hexagonal-phase La$_2$O$_3$(0001) hydroxylated to 10.0 OH groups/nm², reaction [C4H9S]* + HfCl4 → Cl* + [C4H9S]HfCl3 at a full inhibitor layer of butanethiol (bound by BuSH + OH* → C4H9S* + H2O; 5.8 per nm²), in-plane cell area 1.20 nm², pressure of the gas 10 Pa by transition-state theory on r2SCAN+rVV10 (remark: not checked against measurements; a higher saddle may lie on the way; from a constrained structure, not a true saddle; other bonds change too; the slab has a lower form; the surface has many forms, and lower ones may exist; with estimated vibrations) -> log10 of the prefactor of the reaction from the adsorbed state in s⁻¹ (250 °C) 10.4, log10 of the rate constant of the reaction from the adsorbed state in s⁻¹ (250 °C) -9.8
bare TiN(100), reaction Mo(CO)6 → Mo(CO)5* + CO* at a full inhibitor layer of thiophene (bound by thiophene → C4H3S* + ½ H2; 3.9 per nm²), 1.78 nm² cell, gas at 10 Pa by transition-state theory on rev-vdW-DF2//r2SCAN+rVV10 (remark: not checked against measurements; from a constrained structure, not a true saddle; its electronic state is in doubt; the final products' energy is unknown; the inhibitors move aside, over an unknown barrier; with estimated vibrations) -> log10 of the net rate per site in s⁻¹, ignoring competing reactions (150 °C) -30.2, log10 of the net rate per site in s⁻¹, ignoring competing reactions (250 °C) -24.8, log10 of the net rate per site in s⁻¹, ignoring competing reactions (350 °C) -21.1
W(110) with a (2×1) overlayer of 0.5 ML O in threefold hollow sites, HfCl4 adsorbed, supercell area of 1.13 nm² by r2SCAN+rVV10 -> shortest distance from the molecule's Hf to the surface's W 3.17 Å
amorphous SiO$_2$ with 4.1×10¹⁴ OH/cm², reaction C6H6O3P* + H* → PhPO3H2 at a full inhibitor layer of phenylphosphonic acid (bound by PhPO3H2 + OH* → PC6H6O3* + H2O; 3.4 per nm²), supercell area of 1.45 nm² by ωB97M-V//r2SCAN+rVV10 (remark: r2SCAN+rVV10 missed its lab check on layers' densities and losses; one patch of a glass that a learned potential made; the saddle may be that of another motion; the slab has a lower form) -> activation barrier 2.47 eV
amorphous Al$_2$O$_3$ with 7.2×10¹⁴ OH/cm², reaction O-H* + Hf(OiPr)4 → O-Hf(OiPr)3* + iPrOH (Hf(OiPr)4 = tetraisopropoxohafnium), in-plane cell area 2.22 nm², pressure of the gas 10 Pa by transition-state theory on HSE06-D3(BJ)//r2SCAN+rVV10 (remark: r2SCAN+rVV10 missed its lab check on sticking probabilities; a lower path may exist; includes a surface proton's move; one patch of a glass that a learned potential made; the slab has a lower form) -> Arrhenius activation energy of the reaction from the adsorbed state (250 °C) 0.35 eV, log10 of the rate constant of the reaction from the adsorbed state in s⁻¹ (250 °C) 9.2
Cu (111), bare, reaction Cu(dmap)2 → Cu(dmap)* + dmap* (Cu(dmap)2 = bis(1-dimethylamino-2-propoxo)copper), supercell area of 1.48 nm² by optB88-vdW//r2SCAN+rVV10 (remark: r2SCAN+rVV10 missed its lab check on barriers; a higher saddle may lie on the way; a lower, reacted state exists) -> activation barrier (from the adsorbed state) 0.54 eV
amorphous HfO$_2$ with 6.7×10¹⁴ OH/cm², reaction HfCl4 → HfCl3* + Cl* at a full inhibitor layer of benzoic acid (bound by PhCOOH + OH* → C7H5O2* + H2O; 5.0 per nm²), less one molecule per cell,, supercell area of 1.19 nm² by optB88-vdW//r2SCAN+rVV10 (remark: not checked against measurements; one patch of a glass that a learned potential made; the top may be a constrained point on the way into the layer) -> transition-state energy (relative to the separated reactants) 0.21 eV, shift of the transition-state energy by the inhibitor (inhibited less uninhibited surface, each at its best site) 2.21 eV
Mo (110), bare, reaction Al(iBu)3 → Al(iBu)2* + iBu* (Al(iBu)3 = triisobutylaluminium) at a full inhibitor layer of aniline (bound by aniline → C6H6N* + ½ H2; 2.6 per nm²), in-plane cell area 1.54 nm², pressure of the gas 10 Pa by transition-state theory on r2SCAN+rVV10 (remark: not checked against measurements; from a constrained structure, not a true saddle; the final products' energy is unknown; with estimated vibrations) -> log10 of the net rate per site in s⁻¹, ignoring competing reactions (150 °C) -38.8, log10 of the net rate per site in s⁻¹, ignoring competing reactions (250 °C) -32.1, log10 of the net rate per site in s⁻¹, ignoring competing reactions (350 °C) -27.5
amorphous MoO$_3$, OH coverage 4.1 nm⁻² (native MoOx model), reaction Ru(tmm)(CO)3 → Ru(tmm)(CO)2* + CO (Ru(tmm)(CO)3 = tricarbonyl(trimethylenemethane)ruthenium) at a full inhibitor layer of acetic acid (bound by AcOH + OH* → C2H3O2* + H2O; 4.1 per nm²), in-plane cell area 1.46 nm², pressure of the gas 10 Pa by transition-state theory on rev-vdW-DF2//r2SCAN+rVV10 (remark: not checked against measurements; a structure isn't fully relaxed; from a constrained structure, not a true saddle; one patch of a glass that a learned potential made; the reference layer relaxed to a lower form; with estimated vibrations) -> log10 of the net rate per site in s⁻¹, ignoring competing reactions (250 °C) -12.2, log10 of the net rate per site in s⁻¹, ignoring competing reactions (350 °C) -10.2
Si(100)-(2×1) surface with one OH and one H per dimer and all OH groups aligned on one side of the row, tetrakis(dimethylamido)hafnium adsorbed on a full inhibitor layer of (dimethylamino)trimethylsilane (bound by SiMe3(NMe2) + H* → SiC3H9* + C2H7N; 3.4 per nm²), less one molecule per cell,, in-plane cell area 1.18 nm², pressure of the gas 10 Pa by transition-state theory on optB88-vdW//r2SCAN+rVV10 (remark: not checked against measurements; with estimated vibrations) -> log10 of the equilibrium fractional coverage by the intact molecule, ignoring reactions (250 °C) -5.1
Ge(100)-(2×1), with one H on each dimer atom, reaction Ge-H* + B2H6 → Ge-B2H5* + H2, 1.28 nm² cell by optB88-vdW//r2SCAN+rVV10 (remark: r2SCAN+rVV10 missed its lab check on barriers; a higher saddle may lie on the way; other bonds change too; the saddle may be that of another motion) -> activation barrier (from the adsorbed state) 1.32 eV, transition-state energy (relative to the separated reactants) 1.05 eV
(0001) surface of ruthenium with all fcc hollow sites occupied by hydrogen atoms, tricarbonyl(2,3-dimethylbutadiene)ruthenium adsorbed, supercell area of 1.01 nm² by r2SCAN+rVV10 -> change in the cell's dipole moment on adsorption (positive if its positive end points outward) -0.27 e Å, change in work function on adsorption 0.49 eV, zero-point correction to the adsorption energy -0.01 eV, harmonic entropy of adsorption (250 °C, 1 bar) -182 J/(mol K)
unpassivated (111)-oriented CoSi$_2$ with a terminal Si-Co-Si trilayer, Mo(CO)6 adsorbed, supercell area of 1.10 nm² by transition-state theory on r2SCAN+rVV10 (remark: not checked against measurements; a lower, reacted state exists; includes a rearrangement of the surface; the adsorbed molecule has a nearly broken bond) -> Arrhenius activation energy of molecular desorption (250 °C) 0.95 eV, log10 of the prefactor of molecular desorption in s⁻¹ (250 °C) 20.6, log10 of the rate constant of molecular desorption in s⁻¹ (150 °C) 9.2, log10 of the rate constant of molecular desorption in s⁻¹ (250 °C) 11.4, log10 of the rate constant of molecular desorption in s⁻¹ (350 °C) 12.9
Cu2O(100) with 5.6 bridging OH per nm² (a model of copper's native oxide), carrying the product of O-H* + RuCpEt(CO)2 → O-RuEt(CO)2* + CpH, reaction RuEt(CO)2* + H2 → RuH(CO)2* + C2H6, supercell area of 1.43 nm² by r2SCAN+rVV10 (remark: not checked against measurements; its electronic state is in doubt; the path was followed in a higher electronic state; the precursor's own reaction is doubtful) -> reaction energy (from the separated reactants to the adsorbed products) -0.01 eV, desorption energy of the gaseous product 0.34 eV
amorphous-like RuO$_2$ layer on Ru(0001) with 3.8 surface OH per nm² (modelling Ru's native oxide), reaction O-H* + WF6 → O-WF5* + HF, in-plane cell area 1.57 nm², pressure of the gas 10 Pa by transition-state theory on optB88-vdW//r2SCAN+rVV10 (remark: r2SCAN+rVV10 missed its lab check on sticking probabilities; a lower path may exist; includes a rearrangement of the surface; its electronic state is in doubt; one patch of a glass that a learned potential made; other bonds change too) -> log10 of the net rate per site in s⁻¹, ignoring competing reactions (150 °C) 0.9, log10 of the net rate per site in s⁻¹, ignoring competing reactions (250 °C) 0.7, log10 of the net rate per site in s⁻¹, ignoring competing reactions (350 °C) 0.6
amorphous InGaZnO$_4$ with 6.9×10¹⁴ OH/cm², reaction Hf(NEtMe)4 → Hf(NEtMe)3* + NEtMe* (Hf(NEtMe)4 = tetrakis(ethylmethylamido)hafnium), in-plane cell area 2.33 nm², pressure of the gas 10 Pa by transition-state theory on HSE06-D3(BJ)//r2SCAN+rVV10 (remark: r2SCAN+rVV10 missed its lab check on sticking probabilities; a higher saddle may lie on the way; a lower path may exist; includes a rearrangement of the surface; one patch of a glass that a learned potential made; the adsorbed molecule has a nearly broken bond; the slab has a lower form; with estimated vibrations) -> log10 of the rate constant of the reaction from the adsorbed state in s⁻¹ (250 °C) 2.6
a-Si$_3$N$_4$ slab terminated by NH$_2$ (4.3 nm⁻²) and NH (4.3 nm⁻²), reaction [C6H12BO2]* + Ru(tmm)(CO)3 → [C6H12BO2]Ru(tmm)(CO)2* + CO (Ru(tmm)(CO)3 = tricarbonyl(trimethylenemethane)ruthenium) at a full inhibitor layer of pinacolborane (bound by HBpin + H* → BC6H12O2* + H2; 1.7 per nm²), less one molecule per cell,, in-plane cell area 1.16 nm², pressure of the gas 10 Pa by transition-state theory on r2SCAN+rVV10 (remark: not checked against measurements; its edge-sharing tetrahedra may be unusually reactive; one patch of a glass that a learned potential made; the slab has a lower form; with estimated vibrations) -> log10 of the net rate per site in s⁻¹, ignoring competing reactions (150 °C) -15.9, log10 of the net rate per site in s⁻¹, ignoring competing reactions (250 °C) -12.9, log10 of the net rate per site in s⁻¹, ignoring competing reactions (350 °C) -10.8
uncovered cubic TaN(100) in a distorted form, tetrakis(ethylmethylamido)hafnium adsorbed, supercell area of 1.54 nm² by transition-state theory on rev-vdW-DF2//r2SCAN+rVV10 (remark: not checked against measurements; a structure isn't fully relaxed; its electronic state is in doubt; the ideal slab's distortion is peculiar to this cell) -> Arrhenius activation energy of molecular desorption (250 °C) 2.98 eV, log10 of the rate constant of molecular desorption in s⁻¹ (150 °C) -11.4, log10 of the rate constant of molecular desorption in s⁻¹ (250 °C) -4.6, log10 of the rate constant of molecular desorption in s⁻¹ (350 °C) 0.0, log10 of the rate constant of molecular desorption in s⁻¹ (450 °C) 3.3
bare (001) face of TiSi$_2$ in the C54 structure (Strukturbericht notation), reaction MoO2Cl2 → MoOCl2* + O* at a full inhibitor layer of aniline (bound by aniline → C6H6N* + H*; 4.5 per nm²), in-plane cell area 1.57 nm², pressure of the gas 10 Pa by transition-state theory on r2SCAN+rVV10 (remark: not checked against measurements; from a constrained structure, not a true saddle; the slab has a lower form; the top may be a constrained point on the way into the layer; with estimated vibrations) -> log10 of the prefactor of the reaction from the adsorbed state in s⁻¹ (400 °C) 10.8, log10 of the rate constant of the reaction from the adsorbed state in s⁻¹ (400 °C) 2.6
amorphous Ta2O5 with 4.7 OH per nm², carrying the product of Ru(PhEt)(Et-chd) → RuC8H12* + C8H10* (and then C8H10 leaves to the gas), reaction Ru(Et-chd)* + H2 → RuH(Et-chd·H)*, in-plane cell area 1.27 nm², pressure of the gas 10 Pa by transition-state theory on rev-vdW-DF2//r2SCAN+rVV10 (remark: not checked against measurements; a barrierless path may exist; a lower path may exist; includes a rearrangement of the surface; one patch of a glass that a learned potential made; the path runs on past a lower product; the precursor's own reaction is doubtful; the product can fall back, so it assumes a further step that takes 1 s; the slab has a lower form; with estimated vibrations) -> log10 of the net rate per site in s⁻¹, ignoring competing reactions (150 °C) -18.7, log10 of the net rate per site in s⁻¹, ignoring competing reactions (250 °C) -17.3, log10 of the net rate per site in s⁻¹, ignoring competing reactions (350 °C) -16.4, log10 of the net rate per site in s⁻¹, ignoring competing reactions (450 °C) -15.7
bare WC(0001), ending in W, reaction Hf(NMe2)4 → C8H23HfN4* + H* (by C-H scission; Hf(NMe2)4 = tetrakis(dimethylamido)hafnium) at a full inhibitor layer of aniline (bound by aniline → C6H6N* + ½ H2; 3.4 per nm²), less one molecule per cell,, 0.88 nm² cell, gas at 10 Pa by transition-state theory on r2SCAN+rVV10 (remark: not checked against measurements; crowded by its periodic images; the layer has a lower form; with estimated vibrations) -> Arrhenius activation energy of the reaction from the adsorbed state (250 °C) 0.25 eV, log10 of the prefactor of the reaction from the adsorbed state in s⁻¹ (250 °C) 8.3, log10 of the rate constant of the reaction from the adsorbed state in s⁻¹ (250 °C) 5.9
bare Co(0001) versus amorphous SiO2 with 4.1 OH per nm², initial uptake of dicobalt hexacarbonyl tert-butylacetylene with no inhibitor, precursor at 10 Pa by transition-state theory on rev-vdW-DF2//r2SCAN+rVV10 (no better than guessing on published processes) (remark: this method missed its lab check on sticking probabilities; first steps on ideal surfaces, not a film's selectivity; one patch of a glass that a learned potential made; the slab has a lower form; this approach missed its lab check on selectivity; uptake on Co(0001) may be too high; uptake on SiO2 is rough) -> log10 of the uptake rate on Co(0001) over that on SiO2 (150 °C) 13.5, log10 of the uptake rate on Co(0001) over that on SiO2 (250 °C) 11.7, log10 of the uptake rate on Co(0001) over that on SiO2 (350 °C) 10.5